Calculated properties

| Compound | Case | Theory | Remark | Wavenumber of the soft transverse optical phonon polarised along a [cm-1] | b-axis soft-mode frequency [cm-1] | Soft-mode frequency (E ∥ c) [cm-1] | Soft-mode fraction of the ionic dielectric tensor component ε_ion,aa | Soft-mode fraction of the ionic dielectric constant along b | Ratio of the soft-mode dielectric strength to the ionic permittivity along c |
|---|---|---|---|---|---|---|---|---|---|
| Nd/Al co-doped SrTiO3 perovskite (4 Nd replacing Sr and 4 Al replacing Ti per 8 f.u.) | single SQS, fully relaxed, space group Cc, pseudocubic a ≤ b ≤ c | PBEsol | the same calculation in r2SCAN+rVV10 missed its lab check; omits the quantum motion that keeps real SrTiO3 non-polar | 156 | 142 | 142 | 0.16 | 0.29 | 0.29 |
| perovskite (BaZrO3)_8 cell with 1 H inserted interstitially and Y occupying 1 of the Zr positions | most stable configuration found, fully relaxed, P1 symmetry, pseudocubic a ≤ b ≤ c | r2SCAN+rVV10 | this method missed its lab check; the cell is polar, so this may be a frozen ferroelectric's response | 117 | 99 | 132 | 0.21 | 0.17 | 0.19 |
| KTaO3 in its perovskite form | (111) film, ε_biax = +2%, Cm, pseudocubic axes ordered a ≤ b ≤ c | r2SCAN+rVV10 | this method missed its lab check; functionals disagree on how polar it is; the cell is polar, so this may be a frozen ferroelectric's response; r2SCAN+rVV10 missed a lab check of how strain shifts anatase's soft mode; the soft mode is very sensitive to the pseudopotentials | 74 | 74 | 128 | 0.66 | 0.66 | 0.86 |
| rutile TiO2 codoped with 1 In_Ti and 1 Cl_O per 16 f.u. | lowest in energy of the arrangements tried, relaxed to σij = 0, Cm space group, indexed on the ideal rutile cell with a ≤ b | PBEsol | the same calculation in r2SCAN+rVV10 missed its lab check; the rutile cell can't hold a distortion that may lower it; the cell is polar, so this may be a frozen ferroelectric's response; undoped rutile TiO2 comes out much too soft | 96 | 96 | 43 | 0.23 | 0.25 | 0.67 |